Calculated properties

* RuO2 in P42/mnm, rutile-type structure, in shear on (110) along [001], other stresses relaxed: r²SCAN (remark: this method missed its lab check; run without spin, though a magnetic state lies lower at the highest stress; in r2SCAN an instability sets in before the peak) normalized ideal shear strength τ$_{max}$/G 0.243